{"compound": "rhombohedral KBiSeTe", "space_group": "R3m", "system": "(11-20) surface, film 4.4 angstroms in thickness", "method": "HSE06", "theoretical energy gap [eV]": 2.5}
{"compound": "α-cobalt", "space_group": "P6₃/mmc", "expt.": "band gap 0 eV (a metal, no gap)", "method": "HSE06", "theoretical energy gap [eV]": 0.0}
{"compound": "orthorhombic platinum zinc antimonide Pt₃ZnSb₂", "space_group": "Cmcm", "method": "optB88-vdW", "theoretical energy gap [eV]": 0.0}
{"compound": "tetragonal magnesium copper indium sulfide Mg₂CuInS₄", "space_group": "I-42m", "system": "(100) surface, film 11.2 angstroms in thickness", "method": "r2SCAN+D4", "theoretical energy gap [eV]": 1.5}
{"compound": "orthorhombic Ti₅TaRu₆ intermetallic", "space_group": "Immm", "system": "(001) surface, film 6.5 angstroms in thickness", "method": "HISS", "theoretical energy gap [eV]": 0.0}
{"compound": "Ba₆CaMg intermetallic", "system": "(100)-cut slab, t_film ≈ 10 Å, surface ∥ parent {110}_tet", "method": "PBEsol", "theoretical energy gap [eV]": 0.0}
{"compound": "Tl2CrF6", "space_group": "P-3m1", "system": "(11-20) surface, 8.7 Å film", "method": "HISS", "theoretical energy gap [eV]": 2.8}
{"compound": "monoclinic titanium gallium carbide Ti₃GaC", "space_group": "C2/m", "system": "(110) surface, film 5.9 angstroms in thickness", "method": "HSE06", "theoretical energy gap [eV]": 0.0}
{"compound": "rhombohedral VW₈Mo₄ intermetallic", "space_group": "R-3m", "system": "(10-11) surface, film 11.4 angstroms in thickness", "method": "r2SCAN", "theoretical energy gap [eV]": 0.0}
{"compound": "orthorhombic ordered Hf₀.₅Zr₀.₃₇₅Ti₀.₁₂₅", "space_group": "Pmn2₁", "method": "r2SCAN", "theoretical energy gap [eV]": 0.0}
{"compound": "rhombohedral magnesium cadmium mercury sulfide MgCdHg₃S₅", "space_group": "R3m", "system": "(11-20) surface, film 8.3 angstroms in thickness", "method": "HSE06", "theoretical energy gap [eV]": 2.1}
{"compound": "LaNiGe", "space_group": "P63/mmc", "system": "(11-20) surface, 4.1 Å film", "method": "HISS", "theoretical energy gap [eV]": 0.0}
{"compound": "cubic PtPS", "space_group": "P2₁3", "system": "(001) surface, film 8.7 angstroms in thickness", "method": "r2SCAN+D3(BJ)", "theoretical energy gap [eV]": 0.0}
{"compound": "trigonal YGa₃Al₂ intermetallic", "space_group": "P-3m1", "system": "(10-10) surface, film 11.7 angstroms in thickness", "method": "r2SCAN", "theoretical energy gap [eV]": 0.0}
{"compound": "tetragonal ScHfAg₄ intermetallic", "space_group": "P4/mmm", "system": "(101) surface, film 13.0 angstroms in thickness", "method": "HSE06", "theoretical energy gap [eV]": 0.0}
{"compound": "Pd8AuIn2", "space_group": "C2/m", "system": "(100) surface, 13.4 Å film", "method": "HISS", "theoretical energy gap [eV]": 0.0}
{"compound": "beta′-TaRu", "method": "optB88-vdW", "theoretical energy gap [eV]": 0.0}
{"compound": "NbW2Mo", "space_group": "Immm", "method": "rev-vdW-DF2", "theoretical energy gap [eV]": 0.0}
{"compound": "monoclinic barium bismuth oxyborate (BaBiBO₄)", "space_group": "C2/m", "system": "(110) surface, film 9.5 angstroms in thickness", "method": "HSE03", "theoretical energy gap [eV]": 3.6}
{"compound": "monoclinic Y₅TeSe₅", "space_group": "C2/m", "method": "r2SCAN", "theoretical energy gap [eV]": 0.0}
{"compound": "monoclinic La₄NiPt₃Sn₂ intermetallic", "space_group": "Cm", "method": "r2SCAN", "theoretical energy gap [eV]": 0.0}
{"compound": "tetragonal MgSc₂Sn₂ intermetallic", "space_group": "P4/mbm", "system": "(100) surface, film 11.1 angstroms in thickness", "method": "r2SCAN", "theoretical energy gap [eV]": 0.0}
{"compound": "rhombohedral Mg₂Zn₃S₂Te₃", "space_group": "R3m", "system": "(11-20) surface, film 4.2 angstroms in thickness", "method": "PBEsol", "theoretical energy gap [eV]": 2.7}
{"compound": "monoclinic ordered Ge₀.₅Si₃.₅C", "space_group": "Cm", "method": "HSE06", "theoretical energy gap [eV]": 0.0}
{"compound": "tetragonal HfTiMoCu intermetallic", "space_group": "P4mm", "method": "LDA", "theoretical energy gap [eV]": 0.0}
{"compound": "B2 ScAu", "system": "(110) surface, film 4.7 angstroms in thickness", "expt.": "bulk ScAu (CsCl type, Pm-3m): band gap 0 eV (a metal, no gap)", "method": "HSE06", "theoretical energy gap [eV]": 0.0}
{"compound": "monoclinic niobium dioxide (NbO₂)", "space_group": "P2₁/c", "system": "(001) surface, film 7.6 angstroms in thickness", "expt.": "bulk NbO2 (I41/a): band gap 0.88 eV", "method": "HSE06", "theoretical energy gap [eV]": 0.0}
{"compound": "tetragonal FePt₄Ni₄ intermetallic", "space_group": "I4/mmm", "method": "LDA", "theoretical energy gap [eV]": 0.0}
{"compound": "rhombohedral ZrInSeS", "space_group": "R3m", "system": "(11-20) surface, film 3.6 angstroms in thickness", "method": "optB86b-vdW", "theoretical energy gap [eV]": 0.0}
{"compound": "tetragonal cesium palladium hydride Cs₂PdH₄", "space_group": "P4₂/mnm", "method": "DD-PBE0", "theoretical energy gap [eV]": 5.6}
{"compound": "monoclinic indium niobate (InNbO₄)", "space_group": "P2/c", "system": "(010) surface, film 5.8 angstroms in thickness", "method": "HSE03", "theoretical energy gap [eV]": 4.4}
{"compound": "Rb2MgFeH6", "space_group": "P-3m1", "system": "(11-20) surface, 9.0 Å film", "method": "HSE06", "theoretical energy gap [eV]": 2.0}